Computed values

the gas-phase reaction Mo((CH3)3CN)2(N(CH3)2)2 + SiH3OH → Mo((CH3)3CN)2(N(CH3)2)(OSiH3) + HN(CH3)2, second reactant: a molecular model of a lone silanol, in its smallest model; surface modeled: silica | transition-state theory with Eckart tunneling on r²SCAN-D4//ωB97X-D3(BJ) (remark: not checked against measurements; overstated, as the saddle lies below the reactants) | log10 of the rate constant in cm³ molecule⁻¹ s⁻¹ (100 °C, high-pressure limit) -14.2 | log10 of the rate constant in cm³ molecule⁻¹ s⁻¹ (200 °C, high-pressure limit) -14.6 | log10 of the rate constant in cm³ molecule⁻¹ s⁻¹ (300 °C, high-pressure limit) -14.8 | log10 of the rate constant in cm³ molecule⁻¹ s⁻¹ (400 °C, high-pressure limit) -15.0
the gas-phase protolysis SiH2I2 + H2O2 → SiH2IOOH + HI | transition-state theory with Eckart tunneling on ωB97M-V//ωB97X-D3(BJ) (remark: this method missed its lab check on rates; part of the path wasn't followed, so the barrier may be higher) | log10 of the rate constant in cm³ molecule⁻¹ s⁻¹ (100 °C, high-pressure limit) -22.2 | log10 of the rate constant in cm³ molecule⁻¹ s⁻¹ (200 °C, high-pressure limit) -20.5 | log10 of the rate constant in cm³ molecule⁻¹ s⁻¹ (300 °C, high-pressure limit) -19.3 | log10 of the rate constant in cm³ molecule⁻¹ s⁻¹ (400 °C, high-pressure limit) -18.5
homogeneous gas-phase step Co(2,4-pentanedionate)2 + Cl ⟶ Co(CH3C(O)CHC(CH2)O)(2,4-pentanedionate) + HCl, acac: acetylacetonate | transition-state theory with Eckart tunneling on PW6B95-D3(BJ)//ωB97X-D3(BJ) (remark: not checked against measurements) | log10 of the rate constant in cm³ molecule⁻¹ s⁻¹ (100 °C, high-pressure limit) -9.4 | log10 of the rate constant in cm³ molecule⁻¹ s⁻¹ (200 °C, high-pressure limit) -9.5 | log10 of the rate constant in cm³ molecule⁻¹ s⁻¹ (300 °C, high-pressure limit) -9.7 | log10 of the rate constant in cm³ molecule⁻¹ s⁻¹ (400 °C, high-pressure limit) -9.8
the gas-phase ligand exchange Ti(CH3CH(CH3)O)4 + SiH2Cl2 → Ti(CH3CH(CH3)O)3Cl + SiH2ClOCH(CH3)2 | transition-state theory with Eckart tunneling on PW6B95-D3(BJ)//ωB97X-D3(BJ) (remark: not checked against measurements; overstated, as the saddle lies below the reactants) | log10 of the rate constant in cm³ molecule⁻¹ s⁻¹ (100 °C, high-pressure limit) -16.7 | log10 of the rate constant in cm³ molecule⁻¹ s⁻¹ (200 °C, high-pressure limit) -16.6 | log10 of the rate constant in cm³ molecule⁻¹ s⁻¹ (300 °C, high-pressure limit) -16.5 | log10 of the rate constant in cm³ molecule⁻¹ s⁻¹ (400 °C, high-pressure limit) -16.4
protolytic elimination of HCl from MoCl4 + CH3SH to form Mo(CH3S)Cl3 in the gas phase | transition-state theory with Eckart tunneling on ωB97M-V//ωB97X-D3(BJ) (remark: this method missed its lab check on rates) | log10 of the rate constant in cm³ molecule⁻¹ s⁻¹ (100 °C, high-pressure limit) -18.0 | log10 of the rate constant in cm³ molecule⁻¹ s⁻¹ (200 °C, high-pressure limit) -17.1 | log10 of the rate constant in cm³ molecule⁻¹ s⁻¹ (300 °C, high-pressure limit) -16.5 | log10 of the rate constant in cm³ molecule⁻¹ s⁻¹ (400 °C, high-pressure limit) -16.0
the gas-phase protolysis SnCl4 + H2O2 → Sn(OOH)Cl3 + HCl | transition-state theory with Eckart tunneling on PW6B95-D3(BJ)//ωB97X-D3(BJ) (remark: the same calculation in ωB97M-V missed its lab check on rates) | log10 of the rate constant in cm³ molecule⁻¹ s⁻¹ (100 °C, high-pressure limit) -23.3 | log10 of the rate constant in cm³ molecule⁻¹ s⁻¹ (200 °C, high-pressure limit) -21.3 | log10 of the rate constant in cm³ molecule⁻¹ s⁻¹ (300 °C, high-pressure limit) -19.9 | log10 of the rate constant in cm³ molecule⁻¹ s⁻¹ (400 °C, high-pressure limit) -18.9
gas-phase ligand exchange SiH2Cl2 + SiH4 → SiH3Cl + SiH3Cl | transition-state theory with Eckart tunneling on ωB97M-V//ωB97X-D3(BJ) (remark: not checked against measurements) | log10 of the rate constant in cm³ molecule⁻¹ s⁻¹ (100 °C, high-pressure limit) -37.6 | log10 of the rate constant in cm³ molecule⁻¹ s⁻¹ (200 °C, high-pressure limit) -32.3 | log10 of the rate constant in cm³ molecule⁻¹ s⁻¹ (300 °C, high-pressure limit) -28.8 | log10 of the rate constant in cm³ molecule⁻¹ s⁻¹ (400 °C, high-pressure limit) -26.3
metathesis reaction TiHCl3 + SiH4 → TiH2Cl2 + SiH3Cl in the gas phase | transition-state theory with Eckart tunneling on PW6B95-D3(BJ)//ωB97X-D3(BJ) (remark: not checked against measurements) | log10 of the rate constant in cm³ molecule⁻¹ s⁻¹ (100 °C, high-pressure limit) -25.9 | log10 of the rate constant in cm³ molecule⁻¹ s⁻¹ (200 °C, high-pressure limit) -23.3 | log10 of the rate constant in cm³ molecule⁻¹ s⁻¹ (300 °C, high-pressure limit) -21.6 | log10 of the rate constant in cm³ molecule⁻¹ s⁻¹ (400 °C, high-pressure limit) -20.3
the gas-phase ligand exchange RuOF4 + SiH2I2 → RuOF3I + SiH2FI | transition-state theory with Eckart tunneling on PBE0-D3(BJ)//ωB97X-D3(BJ) (remark: not checked against measurements) | log10 of the rate constant in cm³ molecule⁻¹ s⁻¹ (100 °C, high-pressure limit) -18.8 | log10 of the rate constant in cm³ molecule⁻¹ s⁻¹ (200 °C, high-pressure limit) -18.0 | log10 of the rate constant in cm³ molecule⁻¹ s⁻¹ (300 °C, high-pressure limit) -17.5 | log10 of the rate constant in cm³ molecule⁻¹ s⁻¹ (400 °C, high-pressure limit) -17.0
formation of Ir(CH2CHCH2)(C2H5)I(CO)3 from Ir(CH2CHCH2)(CO)3 and CH3CH2I by gas-phase oxidative addition | transition-state theory with Eckart tunneling on PW6B95-D3(BJ)//ωB97X-D3(BJ) (remark: the same calculation in ωB97M-V missed its lab check on rates; may be far slower at low pressure; backside and radical paths weren't searched) | log10 of the rate constant in cm³ molecule⁻¹ s⁻¹ (100 °C, high-pressure limit) -37.3 | log10 of the rate constant in cm³ molecule⁻¹ s⁻¹ (200 °C, high-pressure limit) -32.6 | log10 of the rate constant in cm³ molecule⁻¹ s⁻¹ (300 °C, high-pressure limit) -29.5 | log10 of the rate constant in cm³ molecule⁻¹ s⁻¹ (400 °C, high-pressure limit) -27.3
gas-phase OA reaction Rh(C2H4)2(acac) + HBr → RhH(C2H4)2(acac)Br, acac: acetylacetonate | transition-state theory with Eckart tunneling on PW6B95-D3(BJ)//ωB97X-D3(BJ) (remark: the same calculation in ωB97M-V missed its lab check on rates; part of the path wasn't followed, so the barrier may be higher; may be far slower at low pressure) | log10 of the rate constant in cm³ molecule⁻¹ s⁻¹ (100 °C, high-pressure limit) -18.7 | log10 of the rate constant in cm³ molecule⁻¹ s⁻¹ (200 °C, high-pressure limit) -17.5 | log10 of the rate constant in cm³ molecule⁻¹ s⁻¹ (300 °C, high-pressure limit) -16.8 | log10 of the rate constant in cm³ molecule⁻¹ s⁻¹ (400 °C, high-pressure limit) -16.2
protolytic elimination of HF from RuOF4 + CH3OH to form RuO(CH3O)F3 in the gas phase | transition-state theory with Eckart tunneling on PBE0-D3(BJ)//ωB97X-D3(BJ) (remark: the same calculation in ωB97M-V missed its lab check on rates; overstated, as the saddle lies below the reactants) | log10 of the rate constant in cm³ molecule⁻¹ s⁻¹ (100 °C, high-pressure limit) -13.5 | log10 of the rate constant in cm³ molecule⁻¹ s⁻¹ (200 °C, high-pressure limit) -13.6 | log10 of the rate constant in cm³ molecule⁻¹ s⁻¹ (300 °C, high-pressure limit) -13.7 | log10 of the rate constant in cm³ molecule⁻¹ s⁻¹ (400 °C, high-pressure limit) -13.7
protolytic elimination of HCl from WH(O)Cl3 + H2 to form WH2(O)Cl2 in the gas phase | transition-state theory with Eckart tunneling on ωB97M-V//ωB97X-D3(BJ) (ωB97X-V for some structures) (remark: this method missed its lab check on rates) | log10 of the rate constant in cm³ molecule⁻¹ s⁻¹ (100 °C, high-pressure limit) -28.4 | log10 of the rate constant in cm³ molecule⁻¹ s⁻¹ (200 °C, high-pressure limit) -25.0 | log10 of the rate constant in cm³ molecule⁻¹ s⁻¹ (300 °C, high-pressure limit) -22.7 | log10 of the rate constant in cm³ molecule⁻¹ s⁻¹ (400 °C, high-pressure limit) -21.1
metathesis reaction RhCl(CO)2 + SiF4 → RhF(CO)2 + SiClF3 in the gas phase | transition-state theory with Eckart tunneling on r²SCAN-D4//ωB97X-D3(BJ) (remark: not checked against measurements; in ωB97M-V at 300 °C it's limited by the products' separation, so only an upper bound; overstated, as the saddle lies below the reactants) | log10 of the rate constant in cm³ molecule⁻¹ s⁻¹ (100 °C, high-pressure limit) -24.8 | log10 of the rate constant in cm³ molecule⁻¹ s⁻¹ (200 °C, high-pressure limit) -21.3 | log10 of the rate constant in cm³ molecule⁻¹ s⁻¹ (300 °C, high-pressure limit) -19.0 | log10 of the rate constant in cm³ molecule⁻¹ s⁻¹ (400 °C, high-pressure limit) -17.4
insertion reaction SiHCl3 + GeH2 → GeH3SiCl3 in the gas phase | transition-state theory with Eckart tunneling on PBE0-D3(BJ)//ωB97X-D3(BJ) (remark: the same calculation in ωB97M-V missed its lab check on rates; a lower saddle may exist; overstated, as the saddle lies below the reactants; may be far slower at low pressure) | log10 of the rate constant in cm³ molecule⁻¹ s⁻¹ (100 °C, high-pressure limit) -10.1 | log10 of the rate constant in cm³ molecule⁻¹ s⁻¹ (200 °C, high-pressure limit) -10.8 | log10 of the rate constant in cm³ molecule⁻¹ s⁻¹ (300 °C, high-pressure limit) -11.3 | log10 of the rate constant in cm³ molecule⁻¹ s⁻¹ (400 °C, high-pressure limit) -11.6
gas-phase reaction HfCpCl3 + cyclo[OSiH2OSiH2OSiH2OSiH2] → Hf(OSiH2OSiH2OSiH2OSiH2(cyclo[CHCHCHCHCH]))Cl3, second reactant: a molecular model of a siloxane ring of four Si; surface modeled: silica | transition-state theory with Eckart tunneling on PW6B95-D3(BJ)//ωB97X-D3(BJ) (remark: not checked against measurements; another of the model's groups binds in the highest saddle, which may lie too low) | log10 of the rate constant in cm³ molecule⁻¹ s⁻¹ (100 °C, high-pressure limit) -37.5 | log10 of the rate constant in cm³ molecule⁻¹ s⁻¹ (200 °C, high-pressure limit) -33.2 | log10 of the rate constant in cm³ molecule⁻¹ s⁻¹ (300 °C, high-pressure limit) -30.3 | log10 of the rate constant in cm³ molecule⁻¹ s⁻¹ (400 °C, high-pressure limit) -28.2